DFT results

When ordered Cd2Si0.5Ge0.5Se4 (space group Amm2) is calculated with GLLB-SC (remark: doubtful), the harmonic mean of the directional hole effective masses is 0.755 mₑ.

When K substituting for Rb in Cs3RbHg2Sn2 (space group Pm) (1 in 4) is calculated with PBEsol, the substitution energy is 0.02 eV.

We ran PET-OMat-S (machine-learned potential) on a (010) slab of BeZnS2 (space group Cm) (9.0 Å film) and found that its surface energy γ is 0.45 J m⁻².

When a neutral O vacancy in Zr4O (space group Pm-3m) (40-atom cell, O-rich) is calculated with SCAN+rVV10 (remark: doubtful: it includes the strain energy of another functional's geometry), the defect formation enthalpy ΔHf is 6.69 eV.